tetragonal C2HfO8Zr (space group I-4m2, No. 119), P = 3 GPa by DFT (PBEsol) → ΔV/V -1.324 %
monoclinic BiO3Sc (space group Cm, No. 8) by SevenNet-l3i5 (machine-learned potential) → formation energy from the elements -2.29 eV per atom
rhombohedral GePb2Sn (space group R3m, No. 160) by PET-MAD-S 1.6 (machine-learned potential) → formation energy from the elements 0.19 eV per atom
cubic CGe3Si4 (space group P-43m, No. 215), (111) biaxial strain, ε = +1% by GFN1-xTB (tight binding) → density of states N(E) averaged over approximately EF ± 0.2 eV 0.124 states/eV per atom, energy difference ΔE with respect to the unstrained lattice 2.319 meV atom⁻¹, average in-plane stress (σxx + σyy)/2 (tensile > 0) 1.899 GPa
orthorhombic GePt2Si (space group Pmc2_1, No. 26), (001) biaxial strain, ε = +1% by DFT (PBE) → mean atomic volume 16.3 Å^3/atom
trigonal In4SSeTe2 (space group P3m1, No. 156) by vdW-DF-cx → mean atomic volume 31.2 Å^3/atom
Hf2SnSiO8 (space group P-1), -0.5% biaxial strain in the (010) plane by PET-OMat-S+D3(BJ) (machine-learned potential) → mean atomic volume 11.1 Å^3/atom
2H delafossite AgAlO2 by DFT (PBEsol) → unit-cell edge length a 2.882 Å, unit cell dimension c 12.18 Å, ρ_calc 6.324 g/cm³, mean nearest-neighbour distance 1.962 Å, smallest first-neighbour distance of aluminum 1.920 Å, maximum first-shell bond length around aluminum 1.920 Å [expt.: a = 2.896, c = 12.219 Å (2H, single crystal, X-ray diffraction)]
monoclinic GeNi2Si (space group P2_1/m, No. 11) by DFT (PBE) → density of states N(E) averaged over approximately EF ± 0.2 eV 0.290 states/eV per atom
tetragonal Co6MnPt (space group P4/mmm, No. 123) by MACE-MPA-0 (machine-learned potential) → mean atomic volume 11.8 Å^3/atom
tetragonal Gd2Ge2In (space group P4/mbm, No. 127) by PBE+U → formation energy from the elements -0.69 eV per atom
rhombohedral N4Nb2TiZr (space group R3m, No. 160) by DFT (r2SCAN) → density of states N(E) averaged over approximately EF ± 0.2 eV 0.389 states/eV per atom